Simulation summary

When a shorted capacitor of (0001)-oriented wurtzite-type GaN with (001)-oriented, LaO-terminated LaNiO3 electrodes (8 cation planes thick, cubic perovskite LaNiO3 strained to fit the film, single domain) is calculated with LDA on r2SCAN+rVV10 geometries (remark: the same calculation in HSE06 missed its lab check; an electrode reconstructed; an interface reacted; in GaN, electron barriers came out too high and hole barriers too low), the n-type Schottky barrier with polarisation pointing away from the interface is 1.28 eV, the Φn (P pointing toward the interface) is 0.37 eV, the Schottky barrier for holes ΦBp (P away from the contact) is 0.70 eV and the hole barrier Φh at the interface with positive bound polarization charge is 1.61 eV.
When Ni on 1L 1T-HfSe2 (one adsorbed atom) is calculated with r2SCAN+rVV10 (remark: this method missed its lab check on metal adatoms), the atomic adsorption energy with respect to the isolated atom (negative means binding) is -4.008 eV.
When fluorine segregated at the Ru(0001)∥TiN(001) coincidence interface (one solute atom per 1.01 nm², matched at 16:11 surface cells, rotated by 4.3°, TiN strained by 3.1% and -0.2%) is calculated with PBEsol (remark: not checked against measurements; an idealized interface, with no sites tried inside the TiN), the solute segregation energy to the lowest-energy site from a substitutional site in bulk Ru (negative if bound) is -3.58 eV.
We ran rev-vdW-DF2//r2SCAN+rVV10 on the ligand transfer F* + Hacac → acac* + HF, which hands acac to a top Li atom (originally bonded to 5 F) on LiF(100) surface (1.18 nm² cell) (remark: r2SCAN+rVV10 missed its lab check on barriers; a higher saddle may lie on the way; a lower path may exist; other bonds change too; the barrier may be largely the molecule's release from another site; the saddle may be that of another motion) and found that its reverse activation energy from the adsorbed products is 0.24 eV.